Relaxed structures from a DFT study of a free-standing (111) film of 6 cation layers cut from polar orthorhombic (Pca21) Hf0.5Zr0.5O2; polar axis c, Hf and Zr in alternate planes, with 1 × (OH⁻ added on the positive face and H⁺ added on the negative face), doped with 1 Sr for Hf and 1 O vacancy per 45 Å² cell

They can include metastable forms, forms that only their symmetry keeps from distorting, and reference structures, such as a clean host or a free molecule. Many lattices were held, and may come from another functional. Learned potentials proposed many of the starting structures, and made any amorphous part.

A film (2 H, 11 Hf, 48 O, 1 Sr and 12 Zr atoms), relaxed in r2SCAN+rVV10:
74
Lattice="7.1419 0 0 3.5415 6.3552 0 0 0 32.3" pbc="T T F"
H 5.731 5.369 6.977
O 5.727 4.621 7.583
O 0.756 0.369 8.041
O 8.714 5.739 8.085
O 3.665 2.559 8.243
Zr 3.613 4.92 8.716
Hf 5.249 1.312 9.004
Zr 1.842 1.75 8.995
O 6.875 2.619 8.992
Hf 7.185 4.67 9.113
O 3.371 0.326 9.636
O 9.086 3.767 9.775
O 5.047 4.713 10.081
O 6.369 0.066 10.249
O 4.636 2.087 10.899
O 1.591 1.452 11.021
O 7.245 4.649 11.294
Zr 3.485 0.479 11.783
Hf 8.819 3.393 11.938
Zr 5.345 3.725 11.88
Hf 7.175 0.256 12.072
O 3.33 4.528 12.19
O 6.966 2.318 12.571
O 5.458 5.8 12.765
O 5.172 0.235 12.874
O 2.866 2.061 13.122
O 8.176 4.1 13.871
O 5.158 3.463 13.986
O 7.251 0.314 14.306
Zr 7.029 2.492 14.706
Zr 8.919 5.732 14.82
Hf 5.224 5.391 14.909
O 3.361 0.184 15.049
Hf 3.588 2.29 15.01
O 3.375 4.33 15.543
O 5.441 1.461 15.682
O 1.599 2.23 15.793
O 6.428 4.084 16.078
O 4.599 6.102 16.846
O 8.723 5.479 16.928
O 3.666 2.338 17.255
Zr 1.784 1.412 17.749
Zr 3.444 4.513 17.696
Hf 5.246 1.052 17.829
O 6.925 2.191 17.943
Hf 7.144 4.293 17.951
O 6.915 6.35 18.433
O 8.981 3.476 18.641
O 5.176 4.226 18.756
O 9.954 6.116 19.045
O 4.667 1.73 19.778
O 1.58 1.151 19.879
O 7.216 4.363 20.231
Zr 3.45 0.164 20.536
Zr 5.329 3.425 20.722
Hf 8.78 3.051 20.824
O 3.345 4.226 20.844
Hf 7.086 0.043 20.944
O 6.899 2.097 21.385
O 5.38 5.594 21.624
O 8.605 6.082 21.746
O 3 1.701 21.901
O 5.024 3.385 22.889
O 8.764 3.536 22.92
O 7.086 0.087 23.128
Hf 3.372 2.459 23.683
Zr 5.043 5.288 23.7
Zr 8.794 5.516 23.7
Sr 6.919 2.323 23.965
O 4.724 1.086 24.395
O 6.907 4.932 24.407
O 1.979 1.057 24.695
O 3.385 4.37 24.656
H 2.631 0.709 25.323

A film (2 H, 11 Hf, 48 O, 1 Sr and 12 Zr atoms), relaxed in r2SCAN+rVV10:
74
Lattice="7.1419 0 0 3.5415 6.3552 0 0 0 32.7" pbc="T T F"
H 5.716 5.299 7.022
O 5.711 4.552 7.63
O 0.741 0.302 8.084
O 8.7 5.672 8.132
O 3.651 2.492 8.29
Zr 3.599 4.853 8.761
Hf 5.234 1.245 9.048
Zr 1.826 1.684 9.042
O 6.861 2.552 9.038
Hf 7.171 4.604 9.159
O 3.357 0.259 9.682
O 9.072 3.701 9.821
O 5.032 4.646 10.126
O 6.355 0 10.294
O 4.624 2.019 10.943
O 1.578 1.386 11.067
O 7.23 4.583 11.339
Zr 3.475 0.414 11.829
Zr 5.332 3.657 11.922
Hf 8.805 3.328 11.986
Hf 7.161 0.19 12.116
O 3.316 4.462 12.236
O 6.954 2.252 12.617
O 5.445 5.733 12.806
O 5.16 0.173 12.921
O 2.854 1.996 13.165
O 8.156 4.04 13.918
O 5.146 3.393 14.027
O 7.24 0.248 14.351
Zr 7.016 2.425 14.753
Hf 5.215 5.322 14.939
Zr 8.906 5.671 14.873
O 3.348 0.118 15.091
Hf 3.581 2.22 15.053
O 3.361 4.264 15.577
O 5.431 1.396 15.735
O 1.588 2.166 15.831
O 6.404 4.018 16.126
O 4.604 6.028 16.88
O 8.708 5.428 16.981
O 3.655 2.265 17.297
Zr 3.443 4.449 17.715
Zr 1.776 1.333 17.779
Hf 5.231 0.993 17.912
O 6.917 2.123 17.989
Hf 7.103 4.232 18.003
O 6.911 6.281 18.509
O 8.977 3.425 18.66
O 5.133 4.152 18.822
O 9.97 6.031 19.099
O 1.55 1.082 19.878
O 4.641 1.695 19.859
O 7.174 4.253 20.254
Zr 3.407 0.085 20.624
Hf 8.783 2.982 20.743
Zr 5.295 3.383 20.85
O 3.332 4.127 20.983
Hf 3.493 6.261 20.993
O 6.94 1.991 21.45
O 5.344 5.495 21.624
O 8.625 6.009 21.709
O 2.875 1.662 21.962
O 8.451 3.559 22.747
O 5.188 3.054 23.12
O 6.914 0.201 23.295
Zr 7.082 2.257 23.549
Zr 8.83 5.384 23.707
Hf 3.257 2.311 23.809
Sr 5.229 5.468 24.264
O 4.154 0.566 24.4
O 3.09 4.205 24.645
O 1.55 1.63 24.657
O 7.169 4.029 24.942
H 7.728 3.753 25.678

A film (2 H, 11 Hf, 48 O, 1 Sr and 12 Zr atoms), relaxed in r2SCAN+rVV10:
74
Lattice="7.1419 0 0 3.5415 6.3552 0 0 0 32.2" pbc="T T F"
H 5.751 5.349 6.995
O 5.747 4.6 7.601
O 0.775 0.35 8.058
O 8.734 5.719 8.101
O 3.686 2.539 8.259
Zr 3.633 4.901 8.735
Hf 5.269 1.293 9.02
Zr 1.862 1.731 9.012
O 6.895 2.6 9.011
Hf 7.205 4.651 9.129
O 3.392 0.307 9.652
O 9.108 3.747 9.792
O 5.067 4.695 10.099
O 6.387 0.045 10.266
O 4.657 2.067 10.914
O 1.612 1.432 11.037
O 7.266 4.629 11.31
Zr 3.508 0.46 11.799
Zr 5.368 3.704 11.895
Hf 8.84 3.372 11.955
Hf 7.196 0.234 12.086
O 3.351 4.507 12.209
O 6.988 2.297 12.585
O 5.48 5.779 12.779
O 5.194 0.216 12.89
O 2.887 2.041 13.137
O 8.193 4.081 13.886
O 5.182 3.441 13.999
O 7.274 0.294 14.32
Zr 7.051 2.471 14.719
Zr 8.943 5.71 14.839
Hf 5.247 5.37 14.919
Hf 3.614 2.271 15.023
O 3.382 0.164 15.067
O 3.399 4.31 15.554
O 5.464 1.439 15.694
O 1.624 2.21 15.801
O 6.441 4.063 16.096
O 8.743 5.454 16.942
O 4.624 6.078 16.857
O 3.69 2.321 17.267
Zr 1.81 1.389 17.746
Zr 3.473 4.496 17.713
Hf 5.275 1.03 17.842
O 6.957 2.169 17.943
Hf 7.146 4.271 17.971
O 6.941 6.334 18.442
O 9.001 3.456 18.657
O 5.189 4.21 18.791
O 9.978 6.094 19.056
O 4.721 1.713 19.779
O 1.596 1.116 19.875
O 7.218 4.343 20.254
Zr 3.474 0.156 20.539
Hf 8.795 3.024 20.775
Zr 5.327 3.394 20.798
O 3.36 4.235 20.869
Hf 7.109 0.027 20.961
O 6.94 2.078 21.404
O 5.414 5.621 21.691
O 3.098 1.759 21.829
O 8.612 6.077 21.758
O 8.771 3.503 22.877
O 5.059 3.366 22.965
O 7.049 0.056 23.142
Hf 3.288 2.46 23.669
Zr 8.859 5.377 23.662
Zr 5.112 5.393 23.769
Sr 6.975 2.295 23.99
O 2.047 1.044 24.438
O 7.003 4.914 24.435
O 4.761 1.055 24.615
O 3.349 4.36 24.657
H 4.091 0.669 25.205

A film (2 H, 11 Hf, 48 O, 1 Sr and 12 Zr atoms), relaxed in r2SCAN+rVV10:
74
Lattice="7.1419 0 0 3.5415 6.3552 0 0 0 33" pbc="T T F"
H 5.74 5.22 7.023
O 5.734 4.473 7.631
O 0.767 0.223 8.094
O 8.711 5.611 8.143
O 3.663 2.412 8.304
Zr 3.611 4.783 8.771
Hf 5.236 1.172 9.069
Zr 1.84 1.605 9.058
O 6.869 2.472 9.063
Hf 7.179 4.529 9.17
O 3.371 0.18 9.71
O 9.077 3.629 9.821
O 5.057 4.557 10.123
O 9.926 6.279 10.302
O 4.621 1.935 10.974
O 1.601 1.31 11.085
O 7.243 4.521 11.361
Zr 3.48 0.339 11.868
Zr 5.341 3.583 11.929
Hf 8.817 3.256 11.989
Hf 7.166 0.106 12.127
O 3.334 4.377 12.214
O 6.957 2.174 12.594
O 5.434 5.652 12.82
O 5.193 0.09 12.943
O 2.83 1.933 13.204
O 8.192 3.948 13.923
O 5.15 3.304 14.04
O 0.102 0.184 14.415
Zr 7.025 2.34 14.719
Hf 5.218 5.219 14.949
Zr 8.881 5.612 14.907
O 3.368 0.061 14.989
Hf 3.518 2.178 15.099
O 3.316 4.238 15.491
O 5.428 1.449 15.842
O 1.466 1.971 15.966
O 6.567 3.904 16.056
O 5.193 5.765 17.027
O 8.55 5.606 17.077
O 3.469 2.118 17.319
Zr 1.714 1.244 17.932
Sr 3.343 4.427 17.881
Hf 6.892 4.54 17.89
Zr 5.042 1.118 18.001
O 6.959 0.494 18.71
O 5.468 3.332 18.731
O 8.33 3.279 18.671
O 3.353 0.036 18.841
O 1.751 1.353 20.181
O 4.987 1.36 20.159
O 3.288 4.343 20.319
O 6.978 4.472 20.636
Hf 6.985 0.267 20.74
Zr 5.142 3.37 20.848
Hf 8.697 3.304 20.87
Zr 3.39 0.215 21.049
O 6.966 2.084 21.674
O 4.977 5.676 21.666
O 8.899 5.898 21.77
O 3.339 2.284 21.908
O 5.365 3.542 23.007
O 8.465 3.681 22.983
O 6.89 6.333 23.243
O 7.074 0.238 23.534
Hf 5.118 5.406 23.728
Zr 7.021 2.306 23.785
Zr 8.825 5.604 23.767
Hf 3.414 2.384 23.918
O 5.11 1.425 24.562
O 3.398 4.33 24.574
O 1.696 1.668 24.663
O 6.8 4.381 25.017
H 6.756 4.328 25.977

A film (2 H, 11 Hf, 48 O, 1 Sr and 12 Zr atoms), relaxed in r2SCAN+rVV10:
74
Lattice="7.1419 0 0 3.5415 6.3552 0 0 0 33.1" pbc="T T F"
H 5.721 5.223 7.014
O 5.715 4.475 7.621
O 0.741 0.225 8.094
O 8.693 5.603 8.133
O 3.647 2.415 8.302
Zr 3.595 4.778 8.764
Hf 5.229 1.167 9.049
O 6.854 2.474 9.045
Zr 1.819 1.61 9.057
Hf 7.16 4.526 9.16
O 3.354 0.18 9.692
O 9.059 3.632 9.82
O 5.042 4.566 10.113
O 9.903 6.28 10.296
O 4.63 1.928 10.955
O 1.58 1.326 11.082
O 7.223 4.502 11.359
Zr 3.476 0.329 11.832
Zr 5.32 3.578 11.918
Hf 8.798 3.259 11.999
Hf 7.129 0.106 12.129
O 3.32 4.375 12.199
O 6.948 2.171 12.632
O 5.424 5.69 12.804
O 5.15 0.037 12.93
O 2.871 1.919 13.182
O 5.118 3.372 13.993
O 8.232 3.932 13.972
O 7.192 0.142 14.4
Zr 6.989 2.339 14.752
Hf 5.203 5.238 14.908
Zr 8.857 5.626 14.953
O 3.354 0.016 15.112
Hf 3.447 2.178 15.072
O 5.312 1.402 15.629
O 3.396 4.249 15.65
O 1.526 1.9 15.843
O 6.413 3.889 16.09
O 4.973 5.802 16.989
O 8.736 5.273 17.192
O 3.247 2.545 17.619
Zr 3.495 4.583 17.777
Hf 6.896 4.541 17.932
Zr 1.71 1.275 18.007
Sr 5.323 1.39 18.054
O 7.48 2.67 18.289
O 3.306 0.061 18.813
O 5.162 3.969 18.9
O 10.588 6.286 19.086
O 1.766 1.455 20.203
O 4.814 1.703 20.351
O 7.342 4.41 20.389
Zr 3.502 0.275 20.873
Zr 5.438 3.478 20.95
O 3.343 4.254 20.909
Hf 0.054 0.092 21.093
Hf 8.792 3.211 21.31
O 7.005 2.061 21.785
O 5.382 5.581 21.774
O 8.826 6.112 21.95
O 2.909 1.852 22.38
O 5.18 3.292 23.067
O 8.148 3.847 23.156
O 0.159 0.126 23.468
Hf 5.166 5.102 23.915
Zr 8.928 5.62 23.924
Zr 7.046 2.208 23.999
Hf 3.451 2.107 24.236
O 6.869 6.195 24.197
O 3.319 4.247 24.648
O 5.31 1.239 24.747
O 1.599 1.929 25.008
O 6.209 3.805 25.317
H 6.683 4.128 26.086

A film (2 H, 11 Hf, 48 O, 1 Sr and 12 Zr atoms), relaxed in r2SCAN+rVV10:
74
Lattice="7.1419 0 0 3.5415 6.3552 0 0 0 33" pbc="T T F"
H 5.701 5.274 7
O 5.694 4.51 7.587
O 0.773 0.262 8.021
O 8.66 5.65 8.081
O 3.62 2.461 8.242
Zr 3.591 4.829 8.703
O 6.858 2.511 8.945
Hf 5.204 1.225 8.979
Zr 1.799 1.667 8.998
Hf 7.141 4.565 9.129
O 3.333 0.229 9.664
O 9.047 3.695 9.793
O 5.011 4.56 10.083
O 9.935 6.314 10.175
O 4.685 1.97 10.88
O 1.553 1.42 11.036
O 7.174 4.512 11.322
Zr 3.458 0.406 11.795
Zr 5.272 3.627 11.919
Hf 7.113 0.167 12.001
Hf 8.769 3.318 11.969
O 3.304 4.434 12.196
O 6.899 2.191 12.61
O 5.377 5.762 12.677
O 5.156 0.031 12.788
O 3.019 2.049 13.071
O 8.11 3.932 13.958
O 5.282 3.519 14.184
O 7.15 0.201 14.272
Zr 7.006 2.273 14.719
Hf 5.13 5.443 14.846
Zr 8.834 5.628 14.822
O 3.36 0.019 14.88
Hf 3.543 2.244 15.061
O 1.605 1.838 15.548
O 3.25 4.318 15.54
O 5.345 1.335 15.59
O 5.34 5.257 16.826
O 8.612 5.486 16.968
O 3.712 2.425 17.228
O 6.651 2.575 17.402
Zr 3.366 4.44 17.753
Hf 5.186 1.113 17.895
Sr 1.59 1.275 17.882
Zr 6.942 4.442 18.211
O 3.54 0.079 18.765
O 8.928 3.644 18.831
O 6.71 0.007 18.886
O 4.985 4.337 19.06
O 4.841 1.812 19.857
O 1.633 1.303 20.238
O 7.097 4.376 20.36
Zr 3.459 0.313 20.807
Hf 7.187 0.13 20.997
Hf 8.745 3.231 20.996
Zr 5.229 3.462 20.961
O 3.278 4.403 21.077
O 6.909 2.122 21.663
O 5.396 5.631 21.758
O 8.75 6.302 21.787
O 3.143 2.013 22.096
O 8.187 3.913 22.924
O 5.199 3.399 23.064
O 0.114 0.195 23.297
Zr 7.046 2.307 23.837
Hf 5.168 5.242 23.838
Zr 8.916 5.661 23.753
Hf 3.507 2.21 24.046
O 6.892 6.316 24.015
O 5.323 1.322 24.608
O 3.312 4.34 24.554
O 1.637 1.961 24.761
O 6.324 3.937 25.193
H 6.772 4.199 26

A film (2 H, 11 Hf, 48 O, 1 Sr and 12 Zr atoms), relaxed in r2SCAN+rVV10:
74
Lattice="7.1419 0 0 3.5415 6.3552 0 0 0 32.9" pbc="T T F"
H 5.659 5.044 6.983
O 5.666 4.27 7.558
O 0.718 0.013 7.989
O 8.663 5.367 8.044
O 3.608 2.224 8.193
Zr 3.57 4.566 8.679
Hf 5.22 0.961 8.92
Zr 1.786 1.416 8.935
O 6.851 2.267 8.877
Hf 7.126 4.306 9.085
O 6.851 6.334 9.557
O 9.038 3.429 9.76
O 4.994 4.349 10.07
O 9.89 6.07 10.172
O 4.683 1.706 10.793
O 1.527 1.144 10.983
O 7.149 4.265 11.281
Zr 3.435 0.136 11.673
Hf 8.756 3.046 11.906
Zr 5.223 3.364 11.887
Hf 10.618 6.301 12.015
O 3.294 4.217 12.16
O 6.838 1.999 12.506
O 5.393 5.626 12.784
O 8.586 6 12.774
O 3.152 1.8 12.901
O 8.456 3.391 14.001
O 5.259 3.38 14.099
O 7.027 0.112 14.231
Zr 6.874 2.123 14.712
Hf 3.364 2.329 14.849
Zr 8.786 5.411 14.8
Hf 5.04 5.356 14.939
O 4.876 1.084 15.19
O 1.865 1.082 15.336
O 3.283 4.3 15.438
O 6.948 4.858 15.554
O 6.712 2.316 16.731
O 8.947 5.646 16.972
O 4.988 5.29 17.056
O 3.646 2.5 17.179
Zr 6.947 4.533 17.659
Sr 1.608 1.308 17.788
Zr 3.272 4.483 17.862
Hf 5.191 1.356 17.976
O 3.559 0.018 18.585
O 8.531 3.632 18.65
O 6.835 0.238 18.805
O 5.641 3.346 18.771
O 3.45 4.218 19.918
O 4.988 1.424 20.135
O 1.794 1.431 20.286
O 7.016 4.566 20.59
Zr 3.423 0.242 20.784
Hf 7.034 0.379 20.78
Zr 5.224 3.493 20.848
Hf 8.814 3.504 20.815
O 6.939 2.254 21.577
O 4.933 5.576 21.567
O 9.055 5.607 21.552
O 3.445 2.662 21.889
O 3.445 0.102 22.868
O 8.481 3.68 23.079
O 7.041 0.347 23.226
O 5.529 3.696 23.159
Zr 8.801 5.671 23.64
Zr 7.013 2.333 23.67
Hf 5.207 5.675 23.652
Hf 3.455 2.568 23.853
O 1.797 1.473 24.463
O 5.109 1.463 24.457
O 3.431 4.524 24.493
O 6.975 5.041 24.989
H 6.986 5.296 25.917

A film (2 H, 11 Hf, 48 O, 1 Sr and 12 Zr atoms), relaxed in r2SCAN+rVV10:
74
Lattice="7.1419 0 0 3.5415 6.3552 0 0 0 33.3" pbc="T T F"
H 4.441 5.603 7.001
O 4.624 5.659 7.942
O 8.774 5.619 8.576
O 3.836 2.658 8.715
O 6.708 2.683 9.038
Sr 1.669 1.399 9.23
Zr 3.48 4.587 9.364
Hf 5.216 1.31 9.499
Zr 7.289 4.554 9.7
O 3.562 0.214 10.218
O 9.029 3.672 10.35
O 5.202 4.636 10.443
O 6.698 0.166 10.539
O 4.776 2.047 11.387
O 1.69 1.39 11.653
O 7.277 4.559 11.855
Zr 3.519 0.444 12.29
Zr 5.394 3.698 12.398
Hf 7.262 0.249 12.521
Hf 8.88 3.291 12.473
O 3.402 4.504 12.513
O 7.009 2.282 13.109
O 5.265 0.157 13.32
O 5.505 5.748 13.273
O 3.034 2.08 13.638
O 8.29 4.046 14.401
O 5.235 3.457 14.505
O 0.183 0.286 14.801
Zr 7.107 2.469 15.231
Zr 8.997 5.718 15.305
Hf 5.303 5.377 15.42
O 3.452 0.158 15.517
Hf 3.675 2.273 15.539
O 3.452 4.314 16.052
O 5.521 1.438 16.202
O 1.681 2.191 16.312
O 6.5 4.063 16.596
O 8.79 5.464 17.433
O 4.695 6.086 17.354
O 3.743 2.303 17.771
Zr 3.523 4.489 18.184
Zr 1.863 1.389 18.282
Hf 5.321 1.024 18.351
O 7 2.172 18.481
Hf 7.22 4.282 18.472
O 7.005 6.327 18.992
O 9.07 3.464 19.155
O 5.231 4.211 19.267
O 10.07 6.085 19.535
O 4.727 1.717 20.298
O 1.682 1.143 20.408
O 7.29 4.326 20.712
Zr 3.536 0.152 21.111
Zr 5.426 3.375 21.231
Hf 1.714 3.07 21.354
O 3.414 4.189 21.434
Hf 3.642 6.319 21.407
O 7.014 1.979 21.955
O 5.479 5.483 22.084
O 8.803 6.178 22.192
O 2.98 1.742 22.5
O 5.232 3.186 23.328
O 8.222 3.766 23.268
O 0.184 0.028 23.67
Zr 8.95 5.502 24.127
Zr 7.1 2.135 24.174
Hf 5.211 5.018 24.159
Hf 3.516 2.015 24.393
O 6.912 6.121 24.444
O 5.363 1.154 24.941
O 3.371 4.153 24.872
O 1.66 1.847 25.157
O 6.325 3.721 25.518
H 6.794 4.02 26.299

A film (2 H, 11 Hf, 48 O, 1 Sr and 12 Zr atoms), relaxed in r2SCAN+rVV10:
74
Lattice="7.1419 0 0 3.5415 6.3552 0 0 0 32.9" pbc="T T F"
H 0.816 0.255 6.975
O 1.06 0.026 7.877
O 8.785 5.408 8.11
O 3.282 2.781 8.154
O 7.336 2.75 8.49
Sr 5.296 1.519 8.819
Zr 3.408 4.781 8.94
Zr 1.864 1.756 9.095
Hf 7.354 4.611 9.338
O 3.313 0.254 9.71
O 5.285 4.263 9.774
O 9.128 3.744 10.11
O 6.725 0.002 10.264
O 1.612 1.5 11.172
O 4.536 2.118 11.174
O 7.257 4.644 11.445
Zr 3.492 0.501 11.86
Zr 5.355 3.723 11.986
Hf 7.193 0.283 12.187
Hf 8.857 3.374 12.18
O 3.388 4.531 12.283
O 6.955 2.327 12.711
O 5.452 5.806 12.844
O 5.198 0.176 12.959
O 2.815 2.041 13.33
O 5.162 3.454 14.108
O 8.17 4.103 14.051
O 7.268 0.321 14.442
Zr 7.031 2.491 14.861
Hf 5.235 5.386 15.025
Zr 8.933 5.754 14.95
O 3.374 0.171 15.175
Hf 3.59 2.285 15.169
O 3.379 4.334 15.663
O 5.449 1.452 15.83
O 1.594 2.241 15.965
O 6.397 4.07 16.227
O 4.62 6.1 16.969
O 8.715 5.474 17.062
O 3.669 2.317 17.393
Zr 3.451 4.501 17.804
Zr 1.785 1.399 17.908
Hf 5.244 1.037 17.982
O 6.92 2.186 18.118
Hf 7.143 4.292 18.096
O 6.93 6.339 18.618
O 8.998 3.478 18.783
O 5.153 4.228 18.894
O 9.999 6.097 19.158
O 4.649 1.73 19.923
O 1.607 1.156 20.033
O 7.214 4.338 20.334
Zr 3.459 0.163 20.738
Zr 5.35 3.389 20.856
Hf 8.781 3.084 20.976
Hf 3.567 6.331 21.031
O 3.339 4.202 21.061
O 6.938 1.992 21.579
O 5.403 5.495 21.709
O 8.727 6.191 21.816
O 2.905 1.755 22.124
O 8.148 3.778 22.891
O 5.156 3.2 22.952
O 0.108 0.04 23.293
Zr 7.024 2.148 23.795
Hf 5.135 5.031 23.785
Zr 8.874 5.515 23.751
Hf 3.439 2.029 24.016
O 6.836 6.134 24.064
O 3.295 4.167 24.5
O 5.286 1.167 24.562
O 1.584 1.858 24.779
O 6.25 3.734 25.141
H 6.718 4.028 25.925

A film (2 H, 11 Hf, 48 O, 1 Sr and 12 Zr atoms), relaxed in r2SCAN+rVV10:
74
Lattice="7.1419 0 0 3.5415 6.3552 0 0 0 32.8" pbc="T T F"
H 8.703 4.934 6.989
O 8.747 5.413 7.824
O 3.336 2.881 8.019
O 0.966 0.088 8.054
O 7.35 2.866 8.322
Sr 5.346 1.593 8.681
Zr 1.87 1.765 8.886
Zr 3.581 4.873 8.89
Hf 7.356 4.626 9.312
O 3.411 0.27 9.567
O 5.332 4.252 9.74
O 9.123 3.756 9.984
O 9.995 6.29 10.224
O 1.56 1.435 10.982
O 4.483 2.156 11.072
O 7.256 4.637 11.38
Zr 3.487 0.504 11.732
Zr 5.35 3.705 11.937
Hf 8.855 3.331 12.028
Hf 7.15 0.256 12.075
O 3.369 4.511 12.205
O 6.948 2.304 12.592
O 5.435 5.793 12.729
O 5.16 0.2 12.881
O 2.785 2.007 13.205
O 8.164 4.073 13.926
O 5.149 3.426 14.014
O 7.248 0.296 14.325
Zr 7.025 2.466 14.749
Zr 8.91 5.721 14.834
Hf 5.216 5.371 14.919
O 3.352 0.15 15.077
Hf 3.572 2.255 15.054
O 3.365 4.306 15.551
O 5.435 1.43 15.72
O 1.582 2.214 15.851
O 6.393 4.049 16.111
O 8.701 5.449 16.95
O 4.602 6.077 16.855
O 3.653 2.292 17.278
Zr 3.435 4.476 17.691
Zr 1.773 1.373 17.797
Hf 5.231 1.013 17.865
O 6.908 2.161 18.003
Hf 7.13 4.267 17.981
O 6.915 6.314 18.503
O 8.984 3.452 18.669
O 5.139 4.203 18.778
O 9.985 6.073 19.043
O 4.634 1.706 19.808
O 1.593 1.131 19.919
O 7.2 4.313 20.221
Zr 3.445 0.137 20.623
Zr 5.335 3.363 20.741
Hf 8.766 3.059 20.863
O 3.324 4.178 20.945
Hf 3.553 6.307 20.915
O 6.924 1.967 21.465
O 5.388 5.47 21.593
O 8.713 6.166 21.7
O 2.891 1.731 22.009
O 5.142 3.175 22.837
O 8.134 3.753 22.778
O 0.094 0.016 23.177
Zr 8.861 5.491 23.635
Zr 7.01 2.123 23.683
Hf 5.121 5.007 23.67
Hf 3.426 2.004 23.901
O 6.823 6.109 23.948
O 5.273 1.142 24.447
O 3.281 4.142 24.387
O 1.57 1.833 24.664
O 6.235 3.709 25.028
H 6.704 4.005 25.811
